{"formula": "C19H14Cl2N2O", "sg": "P-1", "xc": "r2SCAN+rVV10", "mean electron mass [m_e]": 8.50}
{"formula": "C2H2BNF4", "sg": "P2_1", "xc": "r2SCAN+rVV10", "mean electron mass [m_e]": 13.00}
{"formula": "BiPtScO6", "sg": "P4_2nm", "xc": "r2SCAN", "mean electron mass [m_e]": 0.51}
{"formula": "C7H9ClN4O2", "sg": "P-1", "xc": "r2SCAN+rVV10", "mean electron mass [m_e]": 8.40}
{"formula": "Ag5VS4F2", "sg": "Amm2", "xc": "r2SCAN", "mean electron mass [m_e]": 0.96}
{"formula": "CsRbOs2O8", "sg": "C2/m", "xc": "r2SCAN+rVV10", "mean electron mass [m_e]": 7.00}
{"formula": "Cs2GdTmS4", "sg": "P-3m1", "xc": "r2SCAN+rVV10", "mean electron mass [m_e]": 0.56}
{"formula": "Bi4Ti3O12", "sg": "Aea2", "xc": "r2SCAN", "mean electron mass [m_e]": 1.70}
{"formula": "Fr2NaScI6", "sg": "Fm-3m", "xc": "r2SCAN+rVV10", "mean electron mass [m_e]": 2.50}
{"formula": "C22H20N4O6", "sg": "P-1", "xc": "r2SCAN+rVV10", "mean electron mass [m_e]": 3.30}
{"formula": "Sr3TiGe2O9", "sg": "P-3m1", "xc": "r2SCAN", "mean electron mass [m_e]": 0.89}
{"formula": "K2ScPuO4", "sg": "P2/m", "xc": "r2SCAN", "mean electron mass [m_e]": 4.70}